Computed values

HSE gives BaK2O2 (P-3m1) a calculated band gap of 3.64 eV.
r2SCANh predicts that Ga16Zn7CaGe8N32 (I-42m) has a calculated band gap of 2.89 eV.
r²SCAN predicts that the (10-2) surface of SnGeO4 (P21/c) has a surface energy of 1.46 J/m2.
r²SCAN gives the (001) surface of VCoAl (Cmcm) a surface energy of 2.47 J/m2.
the study of a defect (r2SCAN, against HSE06's band edges) predicts that interstitial Al in orthorhombic ZnGeN2 (Pna21) has a defect's formation energy in mid-gap, under the growth that favours it of 5.44 eV and an interstitial's formation energy in mid-gap, from its element of 2.85 eV.
r²SCAN gives a sulfur interstitial (S_i) in Cu3Ni2La3 (Cmcm) a binding energy of one added S atom of 3.00 eV, a volume that one added S atom takes up of 15.9 Å³ and a change of the cell's net moment with one S atom added of 0.00 μB.
HSE predicts that HgRu15C64O64 (C2/m) has a calculated least direct gap of 2.90 eV and a calculated band gap with spin-orbit coupling of 2.91 eV.
r²SCAN gives FeHfSi2 (Immm) a density of 8.64 g/cm³, an energy above competing phases of 2 meV/atom, a cohesive energy of 5.67 eV/atom and a states at Fermi level of 0.41 per eV per atom.